Simulation summary

zircon-type HfSiO4, complex of an interstitial hydrogen atom and fluorine on the oxygen site (H(i)–F(O)), charge +1, spin 1/2, about C1 symmetry, nucleus: H with 2 O at 1.82 to 2.06 Å, 1 Si at 1.98 Å and 1 F at 2.01 Å, part of the defect and with the most spin | PBEsol on HSE06 geometries (remark: this charge is never the stable one) | isotropic ¹H hyperfine coupling a 1082 MHz | axial ¹H hyperfine coupling b (A∥ = a + 2b) 4.76 MHz | net spin on the atom (in its Voronoi cell) 0.580 electrons
interstitially incorporated Ni in amorphous Ta3N5, in the 0 charge state, mean over the most stable site of each cell | PBEsol on r2SCAN geometries (remark: not checked against measurements; a learned potential made the glass; charge or spin leaves the guest in some cells; an electronic state is unsure) | solution energy (against bulk Ni) -0.21 eV | solution energy (against a free Ni atom) -5.67 eV
O vacancy with added N near the SiO2/Si(001) interface (model 2), d_int = 0.8 Å (in Si, from interface #1) | HSE06 (remark: one site in one model; includes a wider rearrangement of the stack; its depth differs with its charge; not checked against measurements) | binding energy (positive if bound) relative to a free N atom (charge 0 before and after) 5.71 eV | binding energy (positive if bound) relative to a free N atom (Fermi level at the VBM of Si) 6.27 eV | binding energy (positive if bound) relative to a free N atom (Fermi level at mid-gap of Si) 5.71 eV | binding energy (positive if bound) relative to a free N atom (Fermi level at the CBM of Si) 5.71 eV
an O vacancy with added Cl near the interface of amorphous HfO2 on monolayer WS2, 1.1 Å into the amorphous HfO2 from interface 1 | r2SCAN+rVV10 (remark: one site in one model; not checked against measurements) | binding energy (positive if bound) relative to a free Cl atom (charge +1 before and after) 4.98 eV
amorphous multicomponent oxide with In, Ga and Zn cations in a mole ratio of 1:3:6, Ga atom (bonded to 4 O; 3.54 Å from the defect) at an O vacancy holding one H (charge +1; as H on metal; the missing O was bonded to 1 Ga and 3 Zn; nearest metals Ga at 1.7 Å, Zn at 2.0 Å, Zn at 2.1 Å, Zn at 2.6 Å and Zn at 3.4 Å) | r2SCAN (remark: not checked against measurements; a learned potential made the glass; without the cell's charged background, about 0.2 eV higher per unit of positive charge; with the core hole its sign may differ) | initial-state Ga 1s binding-energy shift (relative to its element's mean in the defect-free film) -0.19 eV | initial-state Ga 1s binding-energy shift (relative to the same atom without the defect) -0.11 eV
Si0.5Ge0.5(100), with OH on each dimer's Si and H on its Ge, on alternate sides of the row, band of the bend of GeH bonded to three Si (2 modes per cell) at the reacting site before the step O-H* + SiMe3(NMe2) → O-SiMe3* + HNMe2, 1.2 nm² cell | r2SCAN+rVV10 (remark: one random arrangement of the alloy) | harmonic wavenumber of the band's lowest mode 548 cm-1 | harmonic wavenumber of the band's highest mode 573 cm-1
low-cristobalite SiO2(101) with 4.9 F per nm², ligand transfer F* + SnCl4 → Cl* + SnFCl3, which hands Cl to a top Si atom (originally bonded to 3 O and 1 F), surface unit cell of 1.63 nm² | ωB97M-V//r2SCAN+rVV10 (remark: not checked against measurements) | adsorption energy before reaction (negative if bound) -0.40 eV | reaction energy (from the separated reactants to the separated products) 0.86 eV | reaction energy (from the separated reactants to the adsorbed products, before desorption) 0.40 eV | desorption energy of the gaseous product 0.46 eV
cadmium telluride CdTe, cadmium vacancy (V(Cd)), lowest-energy configuration for each charge state | DD-r2SCAN (remark: not checked against measurements) | isotropic principal value of the elastic dipole (positive if it expands the crystal) (charge -2, Fermi level at the valence band top) -7.7 eV